Calculated properties

Formula  Space group  Case  Method  Remark  Isotropic hf interaction constant a of ⁶⁹Ga [MHz]  Anisotropic part (A∥ − a_iso)/2 of the ⁶⁹Ga hyperfine interaction [MHz]
β-Ga2O3  C2/m  Be on Ga's site next to Li on Ga's site, charge -2, spin 1/2, on the Ga site with 4 O at a mean 1.84 Å and the Ga site with 6 O at a mean 2.00 Å, about C1 symmetry, nucleus: Ga with 4 O at 1.82 to 1.88 Å, 1.88 Å from the atom with the most spin  PBEsol on HSE06 geometries  the isotropic part lacks core polarization  -86.5  1.67
GaN  -  Fe–Sn complex (Fe_Ga–Sn_Ga), charge 0, spin 2, about Cs symmetry, nucleus: Ga with 4 N at 1.92 to 1.96 Å, 3.26 Å from the atom with the most spin, mean of 2 alike  PBEsol on HSE06 geometries  the isotropic part lacks core polarization  7.50  0.74